Calculated properties

Q: What does PBEsol give for Pb2TiHfO6 in P4/mmm?
A: The volume is 13.0 Å³ per atom.